First-principles data

formula & space group & method & bulk modulus [GPa] \\
\hline
Nb₆Zr₂VCr₃ & Cmmm, No. 65 & MACE-MPA-0 (machine-learned potential) & 153 \\